Computed values

## PdNi2Sn in P4/mmm, #123
DFT-r2SCAN results
Debye temperature (elastic): 376.6 K